According to Boltzmann equation in r2SCAN, FePS [P21/c, monoclinic] (temperature: 300) has a Tr(κL)/3 (r2SCAN, T = 300 K) of 53.5 W/mK, a smallest eigenvalue of the κL tensor at 300 K (r2SCAN-BTE) of 47.19 W/mK, a ratio of maximum to minimum directional lattice thermal conductivity at 300 K from the Boltzmann transport equation with the r2SCAN functional of 1.20, a mean relative phonon linewidth at 300 K (BTE, r2SCAN) of 0.1 % and a wave-like tunneling fraction of the lattice thermal conductivity at 300 K from the Boltzmann transport equation with r2SCAN of 0.0 %.